We ran Boltzmann equation in the hybrid HSE06 on MnAl₂O₄ spinel (temperature: 300, grain: 20) (remark: without scattering by spins) and found that its mean phonon thermal conductivity at 300 K from Boltzmann transport with the HSE06 hybrid functional is 19.04 W/m-K, its HSE06-BTE phonon thermal conductivity at 300 K, minimised over all directions is 19.04 W/m-K, its κL anisotropy (max/min) at 300 K from the HSE06 phonon BTE is 1.00 and its HSE06 mean lattice thermal conductivity κ_lat at 300 K including boundary scattering in 20 nm grains is 6.5 W/m-K.